DFT results

| Compound | Case | Theory | Remark | Result |
|---|---|---|---|---|
| AlCl3I(ads) on Al3Ti(110) with Al termination | - | rev-vdW-DF2 | some starts fell apart, so it may be short-lived | smallest bond length between Cl of the adsorbate and Al of the surface 2.53 Å; smallest bond length between I of the adsorbate and Al of the surface 2.94 Å; maximum Al-Cl bond length within the adsorbate 2.22 Å; r(Al–I) within the adsorbate 2.61 Å |
| MoO2Cl2 adsorbed on bare NiAl(110) | coverage 1.08 per nm², intact | r2SCAN+rVV10 | - | shortest Cl_ads–Al_surf bond distance 2.34 Å; shortest Mo_ads–Ni_surf bond distance 2.23 Å; shortest O_ads–Al_surf bond distance 1.85 Å; largest-magnitude change in Mo-Cl bond length on adsorption (signed) 0.319 Å; largest-magnitude change in Mo-O bond length on adsorption (signed) 0.138 Å |